First-principles data

We ran DFT (r2SCAN) on a (2 0 -1) slab of brannerite-type zinc metavanadate (space group C2/m, no. 12) (O-terminated, with V beneath) and found that its directionally averaged tensile surface stress is -0.1 N/m.
When a (0 0 1) slab of Mg4Pt3Au (space group P4/mmm, no. 123) (terminated by a half-occupied layer of Au, with Mg beneath) is calculated with DFT (r2SCAN), the directionally averaged tensile surface stress is 1.1 N/m.
We ran DFT (r2SCAN) on the (111) surface of C15 NbCr2 (space group Fd-3m) (ending in half a plane of Cr over Nb) and found that its directionally averaged tensile surface stress is 3.1 N/m.
We ran DFT (r2SCAN) on the (310) surface of Zr4NbTe4 (space group I4/m) (ending in Te over Zr, Te and Zr) and found that its directionally averaged tensile surface stress is -0.3 N/m.
When a (0 0 1) slab of BaPb (space group Cmcm, no. 63) (BaPb-terminated, with BaPb beneath) is calculated with DFT (r2SCAN), the directionally averaged tensile surface stress is 0.9 N/m.
We ran DFT (r2SCAN) on the (111) surface of Ca2ScTaN4 (space group P2/m) (ending in 2 N over Ca2ScTa) and found that its directionally averaged tensile surface stress is 1.8 N/m.
When a (0 1 0) slab of copper disulfide (CuS2) (space group Pnnm, no. 58) (S-terminated, with Cu beneath) is calculated with DFT (r2SCAN), the directionally averaged tensile surface stress is 2.1 N/m.
We ran DFT (r2SCAN) on a (0 0 1) slab of LiSr2ReN4 (space group P21/m, no. 11) (Sr-terminated, with N beneath) and found that its directionally averaged tensile surface stress is -0.6 N/m.
We ran DFT (r2SCAN) on a (1 0 3) slab of Ca3Ga4 (space group Immm, no. 71) (Ca-terminated, with Ga beneath) and found that its directionally averaged tensile surface stress is 0.5 N/m.
We ran DFT (r2SCAN) on a (1 0 0) slab of LaPdGa (space group Pnma, no. 62) (La-terminated, with Ga beneath) and found that its directionally averaged tensile surface stress is 1.1 N/m.
When a (1 0 -2) slab of Ca3NbO6 (space group P21/c, no. 14) (terminated by a half-occupied layer of Ca, with O beneath) is calculated with DFT (r2SCAN), the directionally averaged tensile surface stress is 1.4 N/m.
When a (10-10) slab of La3CuSnS7 (space group P63, no. 173) (S-terminated, with S and La beneath) is calculated with DFT (r2SCAN), the directionally averaged tensile surface stress is 1.0 N/m.
When a (0 0 1) slab of vanadium diphosphide (VP2) (space group C2/m, no. 12) (P-terminated, with V beneath) is calculated with DFT (r2SCAN), the directionally averaged tensile surface stress is 4.4 N/m.
When a (0 0 1) slab of ordered Hf1.5Ti0.5Sb (space group Immm, no. 71) (Hf-terminated, with Sb beneath) is calculated with DFT (r2SCAN), the directionally averaged tensile surface stress is -2.1 N/m.
We ran DFT (r2SCAN) on a (10-14) slab of CaAuAl4Ge2 (space group R-3m, no. 166) (Al-terminated, with Al and Ge beneath) and found that its directionally averaged tensile surface stress is 0.8 N/m.
When a (1 0 0) slab of NdSF (space group P4/nmm, no. 129) (terminated by a half-occupied layer of NdSF, with NdSF beneath) is calculated with DFT (r2SCAN) (remark: 4f levels left out), the directionally averaged tensile surface stress is 1.1 N/m.
We ran DFT (r2SCAN) on a (01-12) slab of Sr3Ag2Al7 (space group R-3m, no. 166) (AgAl2-terminated, with Sr beneath) and found that its directionally averaged tensile surface stress is 0.9 N/m.
When a (1 0 0) slab of cubic indium nitride (terminated by a half-occupied layer of In, with N beneath) is calculated with DFT (r2SCAN), the directionally averaged tensile surface stress is -0.7 N/m.
We ran r2SCAN+rVV10 on a (1 1 0) slab of simple cubic bismuth (Bi-terminated, with Bi beneath) and found that its directionally averaged tensile surface stress is 0.1 N/m.
When a (1 0 -2) slab of La3SbO3 (space group C2/m, no. 12) (terminated by 2 O, with LaO beneath) is calculated with DFT (r2SCAN), the directionally averaged tensile surface stress is 1.1 N/m.
When the (11-20) surface of Yb2Pb (space group P63/mmc) (ending in Yb2Pb over Yb2Pb) is calculated with DFT (r2SCAN), the directionally averaged tensile surface stress is 1.0 N/m.
We ran DFT (r2SCAN) on a (10-11) slab of DyMo6S8 (space group R-3, no. 148) (terminated by a half-occupied layer of Dy, with S beneath) and found that its directionally averaged tensile surface stress is -2.3 N/m.
We ran DFT (r2SCAN) on the (0001) surface of CdZr4(PO4)6 (space group R-3) (ending in Zr over 3 O) and found that its directionally averaged tensile surface stress is 2.8 N/m.
We ran DFT (r2SCAN) on a (1 1 4) slab of CuIn3P2S2 (space group P-4m2, no. 115) (CuIn3P2S2-terminated, with CuIn3P2S2 beneath) and found that its directionally averaged tensile surface stress is 0.2 N/m.